DFT results

Within r2SCAN ΔSCF on r2SCAN+rVV10 geometries, a C atom (in C6H18HfN3; bonded to 3 H and N; one of 6 alike) of the adsorbed product of the step Hf(NMe2)4 → Hf(NMe2)3* + NMe2* on clean Al(111) surface (coverage 0.91 per nm²) (remark: not checked against measurements; the product may have lower forms) is found to have an initial-state part of the C 1s shift (relative to C bonded to 3 H and N in gaseous Hf(NMe2)4, a mean over 8 such atoms, after adding the adsorbate-free surface's work function) of 0.87 eV.